{"compound": "decomposition of CH3CH2I* into C2H5* and I* over Rh(111) with MeCp preadsorbed at 1.9 × 10¹⁴ cm⁻²", "system": "1.57 nm² cell", "method": "optB88-vdW//rev-vdW-DF2", "remark": "the same calculation in rev-vdW-DF2 missed its lab check on clean surfaces' barriers; the clean surface's cell may differ in width", "change in apparent activation energy relative to the clean surface, both measured from the gas phase [eV]": 0.09}
{"compound": "reaction Ru(CH3)Cp(CO)2* → Ru(CH3)(CO)2* + (Cp)* on Ru(0001) precovered with 10.1 H per nm²", "system": "1.59 nm² cell", "method": "RPBE//rev-vdW-DF2", "remark": "the search may have missed a lower arrangement of the layer; DFT didn't follow the whole path; the clean surface's value is doubtful; it binds differently on the clean surface", "change in apparent activation energy relative to the clean surface, both measured from the gas phase [eV]": 0.59}
{"compound": "bond-breaking step MoOF4* → MoOF3* + F* on silicon-precovered molybdenum (110), 10.7 Si nm⁻²", "system": "1.12 nm² cell", "method": "rev-vdW-DF2", "remark": "this method missed its lab check on clean surfaces' barriers; it binds differently on the clean surface", "change in apparent activation energy relative to the clean surface, both measured from the gas phase [eV]": 2.67}
{"compound": "reaction CH3OH* → CH3* + OH* on Ir(211) precovered with 1.6 (Cp) per nm²", "system": "1.82 nm² cell", "method": "optB88-vdW//rev-vdW-DF2", "remark": "the same calculation in rev-vdW-DF2 missed its lab check on clean surfaces' barriers; the clean surface's cell may differ in width", "change in apparent activation energy relative to the clean surface, both measured from the gas phase [eV]": 0.16}